Simulation summary

MS1 gives cubic IrSn2 (Fm-3m, #225) (-0.75% biaxial strain in the (110) plane) a density of states within about 0.2 eV of the Fermi energy of 0.404 states/eV per atom, a mean Fermi velocity ⟨vF⟩ of 7.904 10⁵ m/s, an energy relative to the unstrained structure of 1.428 meV per atom and a mean in-plane stress σ∥ (positive = tensile) of -1.152 GPa.
HSE predicts that monoclinic Y4PAsSb2 (P2/m, #10) has a density of states within about 0.2 eV of the Fermi energy of 0.086 states/eV per atom.
r²SCAN gives tetragonal CoPt7 (I4/mmm, #139) (+0.8% biaxial strain in the (001) plane) a density of states within about 0.2 eV of the Fermi energy of 1.012 states/eV per atom, a spin polarization P close to the Fermi level of -8.40 % and a largest local spin magnetic moment μ_spin of 2.259 Bohr magnetons.
r²SCAN gives tetragonal Mg2Pt2ZnIn (P-4m2, #115) (at 4 GPa) a density of states within about 0.2 eV of the Fermi energy of 0.389 states/eV per atom.
DFT-LDA predicts that hexagonal hafnium monosilicide (P63/mmc, #194) has a density of states within about 0.2 eV of the Fermi energy of 0.175 states/eV per atom, a mean Fermi velocity ⟨vF⟩ of 4.394 10⁵ m/s and an energy relative to the Pnma phase of 781.7 meV per atom.
r²SCAN predicts that CrB-type niobium monoboride (+2% uniaxial strain along [100]) has a density of states within about 0.2 eV of the Fermi energy of 0.230 states/eV per atom, a mean Fermi velocity ⟨vF⟩ of 5.980 10⁵ m/s, an energy relative to the unstrained structure of 5.769 meV per atom and a uniaxial stress σ (positive in tension) of 8.099 GPa.
WC gives monoclinic Al5N2As2Sb (Cm, #8) a density of states within about 0.2 eV of the Fermi energy of 0.127 states/eV per atom.
GGA-PBEsol predicts that orthorhombic NdNiAl2 (Cmcm, #63) (-2% uniaxial strain along [001]) has a density of states within about 0.2 eV of the Fermi energy of 1.615 states/eV per atom, a spin polarization P close to the Fermi level of 59.58 %, a largest local spin magnetic moment μ_spin of 3.083 Bohr magnetons and a uniaxial stress σ (positive in tension) of -1.534 GPa.
GGA-PBEsol gives orthorhombic scandium disilicide (Cmcm, #63) (on the lattice of ScGe2) a density of states within about 0.2 eV of the Fermi energy of 0.394 states/eV per atom.
GGA-PBEsol predicts that cubic Ru6CoIr (Pm-3, #200) has a density of states within about 0.2 eV of the Fermi energy of 1.188 states/eV per atom, a spin polarization P close to the Fermi level of -11.93 % and a largest local spin magnetic moment μ_spin of 1.050 Bohr magnetons.
DFT-LDA gives Ag3Sn (P63/mmc) (-0.8% biaxial strain in the (10-10) plane) (remark: doubtful) a density of states within about 0.2 eV of the Fermi energy of 0.270 states/eV per atom.
r²SCAN predicts that rhombohedral FeNi2Au (R-3m, #166) (-0.75% biaxial strain in the (0001) plane) has a density of states within about 0.2 eV of the Fermi energy of 0.881 states/eV per atom, a mean Fermi velocity ⟨vF⟩ of 3.756 10⁵ m/s, a spin polarization P close to the Fermi level of -68.24 % and a largest local spin magnetic moment μ_spin of 3.094 Bohr magnetons.
optB86b-vdW predicts that orthorhombic CaAg2AlSe4 (I222, #23) has a density of states within about 0.2 eV of the Fermi energy of 0.309 states/eV per atom.
DFT-LDA predicts that tetragonal RePd2Co (I4/mmm, #139) has a density of states within about 0.2 eV of the Fermi energy of 0.931 states/eV per atom, a mean Fermi velocity ⟨vF⟩ of 3.471 10⁵ m/s, a shear modulus (VRH average) of 131.5 GPa, a VRH-averaged elastic modulus E of 344.6 GPa, a c11 of 399.2 GPa and a c12 of 278.2 GPa.
GGA-PBEsol gives orthorhombic Sc4TaP5 (Immm, #71) a density of states within about 0.2 eV of the Fermi energy of 0.271 states/eV per atom.
HSE predicts that tetragonal TaTcIrIn (P42/mmc, #131) has a density of states within about 0.2 eV of the Fermi energy of 0.065 states/eV per atom.
r²SCAN gives cubic Ni3Sn (Pm-3m, #221) (on the lattice of Ni3Fe) a density of states within about 0.2 eV of the Fermi energy of 0.542 states/eV per atom, a mean Fermi velocity ⟨vF⟩ of 1.872 10⁵ m/s, a shear modulus (VRH average) of 143.9 GPa, a VRH-averaged elastic modulus E of 381.1 GPa, a c11 of 486.6 GPa and a c12 of 299.0 GPa.
r²SCAN gives cubic Yb3InC (Pm-3m, #221) (remark: doubtful: two programs disagree under PBEsol) a density of states within about 0.2 eV of the Fermi energy of 1.391 states/eV per atom.
DFT-LDA gives rhombohedral V2WNb2 (R-3m, #166) (on the lattice of V2WMn2) a density of states within about 0.2 eV of the Fermi energy of 0.937 states/eV per atom.
DFT-LDA gives FeW3 (Fm-3m) a density of states within about 0.2 eV of the Fermi energy of 0.647 states/eV per atom, a mean Fermi velocity ⟨vF⟩ of 3.114 10⁵ m/s, a spin polarization P close to the Fermi level of 25.33 % and a largest local spin magnetic moment μ_spin of 1.764 Bohr magnetons.
PBEsol+SOC gives tetragonal TaNbCo4Al2 (P4/mmm, #123) a density of states within about 0.2 eV of the Fermi energy of 0.429 states/eV per atom, a largest local spin magnetic moment μ_spin of 0.977 Bohr magnetons and a highest atom-resolved orbital moment mL in absolute value of 0.044 Bohr magnetons.
r²SCAN predicts that trigonal Ti2VS2Se4 (P3m1, #156) has a density of states within about 0.2 eV of the Fermi energy of 0.133 states/eV per atom, a spin polarization P close to the Fermi level of 47.17 % and a largest local spin magnetic moment μ_spin of 1.195 Bohr magnetons.
r²SCAN predicts that tetragonal Ru5Pt4 (I4/mmm, #139) (+3% uniaxial strain along [110], other dimensions held) has a density of states within about 0.2 eV of the Fermi energy of 0.890 states/eV per atom, an energy relative to the unstrained structure of 18.33 meV per atom and a uniaxial stress σ (positive in tension) of 13.20 GPa.
TM predicts that monoclinic IrSi2 (C2/m, #12) has a density of states within about 0.2 eV of the Fermi energy of 0.301 states/eV per atom.
GGA-PBEsol gives orthorhombic Pb2Si2CGe3 (Cmm2, #35) a density of states within about 0.2 eV of the Fermi energy of 0.344 states/eV per atom.
DFT-LDA gives NiAs-type vanadium monosulfide (at 5 GPa) a density of states within about 0.2 eV of the Fermi energy of 0.732 states/eV per atom and a mean Fermi velocity ⟨vF⟩ of 3.695 10⁵ m/s.
DFT-LDA predicts that cubic Mo3Mg (Pm-3n, #223) has a density of states within about 0.2 eV of the Fermi energy of 0.807 states/eV per atom.
r²SCAN gives monoclinic Nb6Cr (C2/m, #12) (+3% biaxial strain in the (010) plane, other dimensions held) a density of states within about 0.2 eV of the Fermi energy of 1.288 states/eV per atom, an energy relative to the unstrained structure of 33.57 meV per atom and a mean in-plane stress σ∥ (positive = tensile) of 10.28 GPa.
EV93 predicts that rhombohedral In4GaSb5 (R-3m, #166) (at 2 GPa) has a density of states within about 0.2 eV of the Fermi energy of 0.570 states/eV per atom.
rev-vdW-DF2 predicts that TiSTe (R-3m) has a density of states within about 0.2 eV of the Fermi energy of 0.458 states/eV per atom.
GGA-PBEsol predicts that monoclinic NbAu6Ag (C2/m, #12) has a density of states within about 0.2 eV of the Fermi energy of 0.449 states/eV per atom.
r²SCAN gives CsCl-type YPd (remark: doubtful: two programs disagree under PBEsol) a density of states within about 0.2 eV of the Fermi energy of 0.555 states/eV per atom, a mean Fermi velocity ⟨vF⟩ of 7.865 10⁵ m/s and an energy relative to the Cmcm phase of 36.46 meV per atom.